First-principles data

Formula	Symmetry	System	Method	Remark	Gallium-69 contact hyperfine constant [MHz]	Dipolar hyperfine coupling T(⁶⁹Ga) (A∥ = A_iso + 2T) [MHz]
wurtzite GaN	-	complex formed by the Be interstitial and Fe on the Ga site (Be_{i}–Fe_{Ga}), charge +2, spin 5/2, about Cs symmetry, nucleus: Ga with 4 N at 1.93 to 1.95 Å, 3.2 Å from the atom with the most spin	r2SCAN on HSE06 geometries	the isotropic part lacks core polarization; in a test radical the isotropic part was over 25% off the all-electron value	7.77	1.36
β-Ga2O3	C2/m	complex formed by Ca on the Ga site and Al on the Ga site (CaGa–AlGa), charge 0, spin 1/2, on the Ga site with 6 O at a mean 2.00 Å and the Ga site with 6 O at a mean 2.00 Å, about C1 symmetry, nucleus: Ga with 4 O at 1.83 to 1.87 Å, 4.19 Å from the atom with the most spin	r2SCAN on HSE06 geometries	the isotropic part lacks core polarization; in a test radical the isotropic part was over 25% off the all-electron value	-13.4	1.68
ZB GaAs	-	complex formed by the As vacancy and Ga on the As site (VAs–GaAs), charge +2, spin 1/2, about Cs symmetry, nucleus: Ga with 1 Ga at 2.35 Å and 2 As at 2.43 to 2.44 Å, 2.35 Å from the atom with the most spin	PBEsol on HSE06 geometries	probably depends on the cell's size; the isotropic part lacks core polarization	-43.7	-1.15